crystal & symmetry & method & spin polarization of the density of states at the Fermi level [%] \\
\hline
CoVSe2 & P-4m2 & r2SCAN+rVV10 & -100 \\
Ca2NiPtO6 & C2/m & r2SCAN+U & 96 \\